First-principles data

r2SCAN+rVV10 run on monoclinic Hg3SeS2 in Cc, monoclinic finished: relative change in cell parameter a (%) for a relative volume change of 1% = 0.33, percent change in lattice parameter b per 1% change in volume = 0.33, Δc/c (%) per 1% ΔV/V = 0.33
r2SCAN+rVV10 run on rhombohedral Sb4Te3 in R-3m, rhombohedral finished: relative change in cell parameter a (%) for a relative volume change of 1% = 0.13, Δc/c (%) per 1% ΔV/V = 0.74
r2SCAN run on hexagonal CuCaSb in P6_3/mmc, hexagonal finished: relative change in cell parameter a (%) for a relative volume change of 1% = 0.19, Δc/c (%) per 1% ΔV/V = 0.62
r2SCAN run on rhombohedral ZnCd4O5 in R3m, rhombohedral finished: relative change in cell parameter a (%) for a relative volume change of 1% = 0.41, Δc/c (%) per 1% ΔV/V = 0.18
r2SCAN run on TaB in Cmcm finished: relative change in cell parameter a (%) for a relative volume change of 1% = 0.35, percent change in lattice parameter b per 1% change in volume = 0.33, Δc/c (%) per 1% ΔV/V = 0.32
r2SCAN run on orthorhombic GaInF4 in Cmcm, orthorhombic finished: relative change in cell parameter a (%) for a relative volume change of 1% = 0.14, percent change in lattice parameter b per 1% change in volume = 0.84, Δc/c (%) per 1% ΔV/V = 0.02
r2SCAN+U run on inverse spinel nickel aluminum oxide in P4_122, tetragonal finished: relative change in cell parameter a (%) for a relative volume change of 1% = 0.33, Δc/c (%) per 1% ΔV/V = 0.35
r2SCAN run on orthorhombic NiNbGe in Pnma, orthorhombic finished: relative change in cell parameter a (%) for a relative volume change of 1% = 0.37, percent change in lattice parameter b per 1% change in volume = 0.26, Δc/c (%) per 1% ΔV/V = 0.37